First-principles data

| formula | symmetry | system | theory | remark | calculated band gap [eV] | experiment |
|---|---|---|---|---|---|---|
| tetragonal MgAg2SiTe4 | I-42m, No. 121 | - | BLYP | - | 0.58 | - |
| tetragonal ScLiK2I2Br4 | I4/m, No. 87 | +0.75% biaxial strain in the (110) plane | HSE06 hybrid DFT | - | 4.13 | - |
| cubic InRh2Ru | Fm-3m, No. 225 | - | MS-PBEl | - | 0.00 | - |
| orthorhombic AlBNP | Pmm2, No. 25 | - | HISS | - | 0.00 | - |
| monoclinic NaK2H2F | Cm, No. 8 | -2.4% biaxial strain in the (001) plane | r2SCAN+D3(BJ) | - | 3.92 | - |
| tetragonal FeTa5 | P4/mmm, No. 123 | - | DFT (PBEsol) | - | 0.00 | - |
| Hf3Ag | P4/mmm | - | HSE06 hybrid DFT | - | 0.00 | - |
| rhombohedral ZrLu2N2 | R-3m, No. 166 | - | r2SCAN+D3(BJ) | - | 0.00 | - |
| rhombohedral Zr2GeC | R-3m, No. 166 | - | HSEsol | - | 0.00 | - |
| NiGeO3 | R-3 | - | r2SCAN meta-GGA | - | 2.67 | - |
| rhombohedral ordered Mg0.4Cd0.4Zn0.2Te | R3m, No. 160 | - | HSE06 hybrid DFT | - | 1.97 | - |
| monoclinic Al3Pt4Ge | Pm, No. 6 | - | HSE06 hybrid DFT | doubtful: it relaxed to a cell whose proportions differ from the given one's by over 8% | 0.00 | - |
| rhombohedral ordered Sn0.2Si0.8C | R3m, No. 160 | - | HSE06 hybrid DFT | - | 1.21 | - |
| In3Al4P4As3 | R3m | - | DFT-LDA | - | 0.62 | - |
| B4PAs2Sb | R3m | +1% biaxial strain in the (11-20) plane, other dimensions held | HSE06 hybrid DFT | - | 1.07 | - |
| monoclinic Si3C | C2/m, No. 12 | - | HSE06 hybrid DFT | - | 0.00 | - |
| monoclinic SnMgO3 | P21/m, No. 11 | -2.4% uniaxial strain along [010], other dimensions held | DSH | - | 6.10 | SnMgO3 (phase not stated): optical gap 3.38 eV (film, direct allowed, spray-deposited from 1:1 Mg:Sn solution, annealed at 500 C, Tauc plot) |
| orthorhombic CdBeSSe | Pmc21, No. 26 | - | HSE06 hybrid DFT | - | 2.99 | - |
| Mg4Cd2TeSe5 | P1 | - | DD-PBE0 | - | 2.95 | - |
| hexagonal BeMg3O4 | P63mc, No. 186 | - | HSE06 hybrid DFT | - | 5.52 | - |
| monoclinic ordered CdSiP0.5Sb1.5 | C2, No. 5 | - | r2SCAN meta-GGA | - | 0.75 | - |
| trigonal ordered In0.25Al0.75As | P3m1, No. 156 | - | RS-DDH | - | 1.69 | - |
| rhombohedral Al5PBi2Sb2 | R3m, No. 160 | +0.8% biaxial strain in the (0001) plane | HSE06 hybrid DFT | - | 0.39 | - |
| Ga2STe2 | I41md | - | HSE06 hybrid DFT | - | 1.67 | - |
| B19′ TiNi | - | -2% uniaxial strain along [100] | HISS | - | 0.00 | unstrained TiNi (martensite, P21/m): band gap 0 eV (metallic, no gap) |
| orthorhombic ordered MgZn0.5Cd0.5PtO4 | Imm2, No. 44 | -1% uniaxial strain along [010] | mBJ | - | 2.38 | - |
| rhombohedral ordered Ge0.4375Si0.5625 | R3m, No. 160 | - | r2SCAN meta-GGA | - | 0.63 | - |
| hexagonal RuTiAs | P-62m, No. 189 | - | DFT (PBEsol) | - | 0.00 | - |
| monoclinic ordered Zn0.5Cd0.5AlGaO4 | C2/m, No. 12 | - | HISS | - | 4.81 | - |
| rhombohedral As2S2Se | R3m, No. 160 | on the lattice of Sb2S2Se | r2SCAN+rVV10 | - | 0.34 | unstrained As2S2Se (amorphous): optical gap 1.79 eV (298 K, glass; edge at 15% transmission, 0.178 cm thick (absorption about 8 cm-1), optical transmission) |
| monoclinic ZrKPO5 | C2/c, No. 15 | on the lattice of AgZrPO5 | DFT (PBEsol) | - | 3.94 | - |
| orthorhombic W5Ta | Cmmm, No. 65 | -3.6% uniaxial strain along [001] | r2SCAN meta-GGA | - | 0.00 | - |